Computed values

Task: estimate the r2SCAN result for Cu2GeAs2 [I-42d].
Answer: formation energy per atom 0.09 eV atom⁻¹